Calculated properties

SnGe2Br6 in P-3m1 by r2SCAN+rVV10 => average Bader charge of Sn 1.15 e, average Bader charge of Ge 1.00 e, average Bader charge of Br -0.53 e
calcium ytterbium tantalum oxide Ca2YbTaO6 in Pc by r2SCAN meta-GGA => E above hull 31 meV/atom, cohesive energy 6.46 eV per atom, D_calc 6.80 g/cm^3, formation energy per atom including spin-orbit coupling -3.354 eV per atom
La3O4Te in P4/mmm by r2SCAN meta-GGA => hyperbolic bandwidth 1.30 eV, average interband dielectric loss factor ε″ over the 800–2500 nm band 3.5
In4GeSe4 in Pa-3 by HSE06 hybrid DFT => calculated band gap Eg 1.52 eV
Ca-Cu-Ga-Al compound CaCu2GaAl in Imm2 by r2SCAN meta-GGA => worst-axis ρ0λ 10.4 ×10⁻¹⁶ Ω m²
KIn(SeO3)2 in Pnma by r2SCAN shifted to the HSE06 gap => RI at 589 nm (along a) 1.78, RI at 589 nm (along b) 1.89, refractive index nc at 589 nm 1.84
La-Y-Ga compound La2Y3Ga4 in P21/c by r2SCAN meta-GGA => electric field gradient (EFG) Vzz at lanthanum nuclei 7.18 ×10²¹ V/m², electric field gradient asymmetry η at the lanthanum nucleus 0.76, La NQCC (absolute value) 35.8 MHz, highest pure quadrupole resonance frequency of lanthanum 7.20 MHz
tetragonal spinel LiZnNbO4 in P4322 by HSE06 hybrid DFT => calculated minimum vertical gap between the valence and conduction bands 4.72 eV, calculated electronic band gap Eg with SOC included 4.58 eV
silver palladium selenide Ag3Pd3Se8 in R-3m by r2SCAN meta-GGA => bare plasma frequency ωpl 2.59 eV, rms band velocity at the Fermi level 2.93 ×10⁵ m/s, ρ0λ product 25.7 ×10⁻¹⁶ Ω m², lowest Drude plasma frequency 2.54 eV, largest principal plasma frequency 2.68 eV, figure of merit ρλ along the optimal transport axis 23.8 ×10⁻¹⁶ Ω m²
Mo-Mn-Ni compound MoMnNi2 in I4/mmm by r2SCAN meta-GGA (remark: metallic, and in good metals electrons carry most of the heat) => bulk modulus divided by modulus of rigidity 2.11, longitudinal elastic wave velocity (vl) 5.87 km s⁻¹, shear sound velocity 3.16 km s⁻¹, average elastic wave velocity vm 3.53 km s⁻¹, characteristic Debye temperature Θ 456 K, minimum lattice thermal conductivity κ_min 1.3 W/m-K
barium gallium tin sulfide BaGa2SnS6 in C2/c by r2SCAN+rVV10 => mh at 15° to the (100) plane normal 0.88 m₀, effective hole mass parallel to b 1.9 m₀, hole effective mass mh* at 15° from [001] 2.6 m₀
HoSnGe in Cmcm by r2SCAN meta-GGA => C11 140 GPa, C12 50.0 GPa, C13 63.7 GPa, C22 87.1 GPa, C23 42.9 GPa, C33 144 GPa
rubidium sodium lead bromide Rb2NaPbBr5 in Cmc21 by r2SCAN+rVV10 => Br 4p-band center vs. VBM (occupied states) -1.14 eV
aluminum plutonium oxide Al4Pu4O11 in Pm by r2SCAN+U => minimum Al–O interatomic distance 1.87 Å, minimum Pu–O interatomic distance 2.44 Å
copper zinc ruthenium oxide CuZnRuO4 in Imma by r2SCAN+U => average Bader charge of Cu 1.19 e, average Bader charge of Zn 1.35 e, average Bader charge of Ru 1.85 e, average Bader charge of O -1.10 e
K2NaPmBr6 in P21/c by r2SCAN+rVV10 (remark: 4f levels left out) => calculated band gap Eg 4.83 eV